According to MACE-MPA-0 (machine-learned potential), intermetallic YbCuIn$_{2}$ (Cmcm) (remark: without LO-TO splitting) has an ω$_{max}$(Γ) of 160 1/cm.
At the PET-OMAD-S (machine-learned potential) level, Zn$_{2}$Sn$_{2}$SeTe$_{3}$ (Cmmm) (remark: without LO-TO splitting) shows an ω$_{max}$(Γ) of 144 1/cm.
According to GGA-PBEsol, CsPH (C2/m) (remark: without LO-TO splitting) has an ω$_{max}$(Γ) of 2167 1/cm.
According to GGA-PBEsol, ordered Cd$_{0.5}$Zn$_{0.5}$S (P$\bar{4}$m2) (-0.8% biaxial strain in the (110) plane) (remark: without LO-TO splitting) has an ω$_{max}$(Γ) of 315 1/cm.
At the PET-MAD-S 1.6+D3(BJ) (machine-learned potential) level, C$_{6}$H$_{9}$FO$_{4}$ (P2$_{1}$2$_{1}$2$_{1}$) (at 6 GPa) (remark: without LO-TO splitting) shows an ω$_{max}$(Γ) of 3316 1/cm.
According to SevenNet-0 (machine-learned potential), intermetallic Ba$_{4}$Co$_{2}$AuZn (P$\bar{6}$m2) (remark: without LO-TO splitting) has an ω$_{max}$(Γ) of 107 1/cm.
According to PET-OMat-S (machine-learned potential), MnBPb (P2$_{1}$/m) (remark: without LO-TO splitting) has an ω$_{max}$(Γ) of 988 1/cm.
According to SevenNet-0 (machine-learned potential), Hf$_{3}$VO$_{8}$ (hafnium vanadium oxide) (P$\bar{4}$m2) (remark: without LO-TO splitting) has an ω$_{max}$(Γ) of 656 1/cm.
At the MACE-MPA-0 (machine-learned potential) level, Fe5Ir (P4/mmm) (remark: without LO-TO splitting) shows an ω$_{max}$(Γ) of 262 1/cm.
According to SevenNet-0 (machine-learned potential), TaZr$_{3}$Sb$_{2}$As$_{2}$ (P$\bar{6}$m2) (remark: without LO-TO splitting) has an ω$_{max}$(Γ) of 230 1/cm.
At the MACE-MPA-0 (machine-learned potential) level, intermetallic MnNiAl$_{2}$ (P4/mmm) (remark: without LO-TO splitting) shows an ω$_{max}$(Γ) of 275 1/cm.
According to PET-OMat-S (machine-learned potential), Sc$_{3}$Ag$_{3}$VTe$_{8}$ (scandium silver vanadium telluride) (R$\bar{3}$m) (remark: without LO-TO splitting) has an ω$_{max}$(Γ) of 211 1/cm.
According to GGA-PBEsol, NbMo5 (Cmmm) (remark: without LO-TO splitting) has an ω$_{max}$(Γ) of 272 1/cm.
At the PET-OMAD-S (machine-learned potential) level, InAg$_{2}$Sb (indium silver antimonide) (P4/mmm) (remark: without LO-TO splitting) shows an ω$_{max}$(Γ) of 143 1/cm.
According to MACE-MPA-0 (machine-learned potential), intermetallic LaPtPdIn (P6$_{3}$mc) (remark: without LO-TO splitting) has an ω$_{max}$(Γ) of 151 1/cm.
At the MACE-MPA-0+D3(BJ) (machine-learned potential) level, TiSiO4 (Pmmm) (remark: without LO-TO splitting) shows an ω$_{max}$(Γ) of 891 1/cm.
According to GGA-PBEsol, RbOsF$_{6}$ (rubidium osmium fluoride) (R$\bar{3}$m) (remark: without LO-TO splitting) has an ω$_{max}$(Γ) of 659 1/cm.
At the GGA-PBEsol level, CsZnIrCl$_{6}$ (cesium zinc iridium chloride) (P312) (remark: without LO-TO splitting) shows an ω$_{max}$(Γ) of 335 1/cm.
According to MACE-MPA-0 (machine-learned potential), Y$_{3}$Sc$_{2}$GaN$_{6}$ (yttrium scandium gallium nitride) (Pmm2) (remark: without LO-TO splitting) has an ω$_{max}$(Γ) of 582 1/cm.
At the MACE-MPA-0 (machine-learned potential) level, intermetallic BaMnAl$_{6}$ (P4/mmm) (remark: without LO-TO splitting) shows an ω$_{max}$(Γ) of 329 1/cm.
At the MACE-MPA-0 (machine-learned potential) level, Ba$_{8}$LaYSe$_{10}$ (barium lanthanum yttrium selenide) (P4) (remark: without LO-TO splitting) shows an ω$_{max}$(Γ) of 138 1/cm.
According to MACE-MPA-0 (machine-learned potential), MoAl5 (R32) (remark: without LO-TO splitting) has an ω$_{max}$(Γ) of 339 1/cm.
According to PET-OMat-S (machine-learned potential), intermetallic Fe$_{2}$PtCu$_{8}$ (C2/m) (remark: without LO-TO splitting) has an ω$_{max}$(Γ) of 245 1/cm.
According to PET-OMAD-S (machine-learned potential), AuRb$_{2}$Cs$_{3}$SbP (R3m) (remark: without LO-TO splitting) has an ω$_{max}$(Γ) of 309 1/cm.
At the MACE-MPA-0 (machine-learned potential) level, SrHg2Ga2 (P4/nmm) (remark: without LO-TO splitting) shows an ω$_{max}$(Γ) of 141 1/cm.
At the rVV10 level, C$_{9}$H$_{3}$Br$_{2}$NO$_{2}$S (C2/c) (remark: without LO-TO splitting) shows an ω$_{max}$(Γ) of 3189 1/cm.
According to PET-OMat-S (machine-learned potential), PbCu$_{3}$InS$_{4}$ (lead copper indium sulfide) (Ama2) (remark: without LO-TO splitting) has an ω$_{max}$(Γ) of 333 1/cm.
According to GGA-PBEsol, Cs$_{2}$NaVI$_{6}$ (cesium sodium vanadium iodide) (P$\bar{3}$m1) (remark: without LO-TO splitting) has an ω$_{max}$(Γ) of 228 1/cm.
At the GGA-PBEsol level, ZrNiPdSi$_{2}$ (zirconium nickel palladium silicide) (I$\bar{4}$m2) (remark: without LO-TO splitting) shows an ω$_{max}$(Γ) of 521 1/cm.
According to SevenNet-l3i5 (machine-learned potential), GaNa$_{2}$BO$_{4}$ (I$\bar{4}$) (remark: without LO-TO splitting) has an ω$_{max}$(Γ) of 829 1/cm.
According to HSE, intermetallic PdNiSn (P4/nmm) (remark: without LO-TO splitting) has an ω$_{max}$(Γ) of 242 1/cm.
At the MACE-MPA-0 (machine-learned potential) level, Cs$_{4}$SnO$_{4}$ (cesium tin oxide) (C2/m) (remark: doubtful: it relaxed to a cell whose proportions differ from the given one's by over 8%; without LO-TO splitting) shows an ω$_{max}$(Γ) of 544 1/cm.